Computed values

With r2SCAN+rVV10, we obtain for ordered Sr$_{0.2}$Ca$_{0.8}$ (space group P6$_{3}$/mmc) an atomic volume of 45.2 A^3/atom.